First-principles data

Calculations on a silver-on-ruthenium substitution (site 2 of 3) in hexagonal Ni3 Ru5 [#187] (5% Ag substitution) with PBEsol yield a density of states within about 0.4 eV of the Fermi level of 1.252 states/eV per atom. With BEEF-vdW, we obtain for a lutetium-on-yttrium substitution (16-fold site) in monoclinic Al7 Y3 Zn2 [#12] (substituted fraction x = 1/9) a density of states within about 0.4 eV of the Fermi level of 0.361 states/eV per atom. Calculations on a (11-20) slab of rhombohedral Hg1 Na4 P2 [#166] (5.0-Å-thick slab) with PBEsol yield an electron affinity of 2.19 eV. Calculations on a (10-10) slab of hexagonal La3 Ni1 Sn1 [#194] (6.4-Å-thick slab) with HSE06 yield a calculated band gap of 0.00 eV.